First-principles data

Formula	Symmetry	Functional	Remark	Result
MnBaAsF	P4/nmm	r2SCAN	or more	largest principal effective mass of holes 50 m0
ReSeS	P-1	r2SCAN+rVV10	-	largest principal effective mass of holes 2.67 m0; energy separation to the next band at the valence band maximum 0.31 eV; minimum CB to CB+1 separation ΔE_min around the CBM 0.54 eV; smallest separation ΔE_min to the next band for near-edge hole states 0.09 eV
V₂Tl₄O₇	P-3m1	r2SCAN	-	largest principal effective mass of holes 1.33 m0; energy separation to the next band at the valence band maximum 0.85 eV; minimum CB to CB+1 separation ΔE_min around the CBM 0.00 eV; smallest separation ΔE_min to the next band for near-edge hole states 0.76 eV
InOI	Pmmn	r2SCAN	-	largest principal effective mass of holes 44.42 m0; energy separation to the next band at the valence band maximum 0.17 eV; minimum CB to CB+1 separation ΔE_min around the CBM 2.09 eV; smallest separation ΔE_min to the next band for near-edge hole states 0.00 eV; energy separation between the CBM and the opposite-spin conduction band edge 0.00 eV; depth of the highest opposite-spin valence state below the valence band maximum 0.00 eV